a collision-limit estimate on r2SCAN-D4//PBE0-D3(BJ) with Lindemann falloff run on gas-phase reaction Al(EtCp)(CH3)2 → Al(CH3)2 + EtCp (remark: not checked against measurements) finished: log10(k_max / s⁻¹) at 300 °C in 100 Pa N2, with k_max an upper bound on the rate constant = -8.4
a collision-limit estimate on PBE0-D3(BJ) with Lindemann falloff run on the gas-phase reaction Co(iPr-amd)2 → Co(iPr-amd) + iPr-amd, iPr-amd: N,N'-diisopropylacetamidinate (remark: not checked against measurements) finished: log10(k_max / s⁻¹) at 300 °C in 100 Pa N2, with k_max an upper bound on the rate constant = -16.7
a collision-limit estimate on PBE0-D3(BJ) with Lindemann falloff run on gas-phase reaction SiH3CH2CHCH2 → CH2CHCH2 + SiH3 (remark: not checked against measurements) finished: log10(k_max / s⁻¹) at 300 °C in 100 Pa N2, with k_max an upper bound on the rate constant = -7.9
a collision-limit estimate on r2SCAN-D4//PBE0-D3(BJ) with Lindemann falloff run on gas-phase reaction AlH2(dmap) → AlH(dmap) + H, dmap: 1-dimethylamino-2-propoxide (remark: not checked against measurements) finished: log10(k_max / s⁻¹) at 300 °C in 100 Pa N2, with k_max an upper bound on the rate constant = -15.5
a collision-limit estimate on PBE0-D3(BJ) with Lindemann falloff run on the gas-phase reaction cyclo[C(CH3)(SiH3)CHCHCHCH] → MeCp + SiH3 (remark: not checked against measurements) finished: log10(k_max / s⁻¹) at 300 °C in 100 Pa N2, with k_max an upper bound on the rate constant = -4.6
a collision-limit estimate on r2SCAN-D4//PBE0-D3(BJ) with Lindemann falloff run on gas-phase reaction CH3CH(CH3)NCHCHO → CH3C(CH3)NCHCHO + H (remark: not checked against measurements) finished: log10(k_max / s⁻¹) at 300 °C in 100 Pa N2, with k_max an upper bound on the rate constant = -9.2
a collision-limit estimate on CCSD(T)//PBE0-D3(BJ) with Lindemann falloff run on gas-phase reaction AlBr2Cl → AlBr2 + Cl (remark: not checked against measurements) finished: log10(k_max / s⁻¹) at 300 °C in 100 Pa N2, with k_max an upper bound on the rate constant = -29.0
a collision-limit estimate on PBE0-D3(BJ) with Lindemann falloff run on the gas-phase reaction Al(C2H5)2(MeCp) → Al(C2H5)(MeCp)(CH2) + CH3 (remark: not checked against measurements) finished: log10(k_max / s⁻¹) at 300 °C in 100 Pa N2, with k_max an upper bound on the rate constant = -11.7
a collision-limit estimate on ωB97M-V//PBE0-D3(BJ) with Lindemann falloff run on gas-phase reaction Al(N(CH3)2)(C2H5)2 → Al(C2H5)2 + N(CH3)2 (remark: not checked against measurements) finished: log10(k_max / s⁻¹) at 300 °C in 100 Pa N2, with k_max an upper bound on the rate constant = -16.8
a collision-limit estimate on ωB97M-V//PBE0-D3(BJ) with Lindemann falloff run on the gas-phase reaction CH3CHCHN(CH3)CH3 → CH3CHCHNCH3 + CH3 (remark: not checked against measurements) finished: log10(k_max / s⁻¹) at 300 °C in 100 Pa N2, with k_max an upper bound on the rate constant = -6.3
a collision-limit estimate on PBE0-D3(BJ) with Lindemann falloff run on gas-phase reaction MoF6 → MoF5 + F (remark: not checked against measurements) finished: log10(k_max / s⁻¹) at 300 °C in 100 Pa N2, with k_max an upper bound on the rate constant = -13.2
a collision-limit estimate on CCSD(T)//PBE0-D3(BJ) with Lindemann falloff run on the gas-phase reaction Si(CH3)3(N(C(CH3)(NCH3))(CH3)) → Si(CH3)3(NC(CH3)(NCH3)) + CH3 (remark: not checked against measurements; a species has a lower, rearranged form) finished: log10(k_max / s⁻¹) at 300 °C in 100 Pa N2, with k_max an upper bound on the rate constant = -10.8